Simulation summary

According to HISS, oxygen interstitial close to the amorphous ZrO2/amorphous Al2O3 interface (4.3 Å inward from interface 1 in amorphous ZrO2, bonded to 1 O + 2 Zr at q = +2 and to 3 Zr at q = -2) (remark: one site in one model; shallow levels aren't counted; includes a wider rearrangement of the stack; the defect moves or rebonds away from this site; its depth differs with its charge) has a stable charge with the Fermi level at the VBM of amorphous ZrO2 of 2 e and a stable charge with the Fermi level at the CBM of amorphous ZrO2 of -2 e.